First-principles data

When P/Ru(0001) adlayer system with atomic P (lateral cell area: 1.02 nm²) is calculated with rev-vdW-DF2 (remark: at best metastable in rev-vdW-DF2; a forced packing, past saturation), the E_f per adsorbate at 16.7 nm⁻² (average, referenced to PH3(g) and H2(g)) is -1.08 eV and the E_f per adsorbate at 17.7 nm⁻² (average, referenced to PH3(g) and H2(g)) is -0.94 eV.

When Mo(321) bearing an acac adlayer (1.67 nm² cell, acac: acetylacetonate) is calculated with optB88-vdW//rev-vdW-DF2 (remark: not checked against measurements), the integral formation energy per adsorbate at 0.6 nm⁻² coverage, vs. CH4(g), H2O(g) and H2(g) is 1.81 eV, the integral formation energy per adsorbate at 1.2 nm⁻² coverage, vs. CH4(g), H2O(g) and H2(g) is 1.80 eV, the integral formation energy per adsorbate at 1.8 nm⁻² coverage, vs. CH4(g), H2O(g) and H2(g) is 1.77 eV, the integral formation energy per adsorbate at 2.4 nm⁻² coverage, vs. CH4(g), H2O(g) and H2(g) is 1.78 eV, the integral formation energy per adsorbate at 3.0 nm⁻² coverage, vs. CH4(g), H2O(g) and H2(g) is 2.22 eV and the integral formation energy per adsorbate at 3.6 nm⁻² coverage, vs. CH4(g), H2O(g) and H2(g) is 2.49 eV.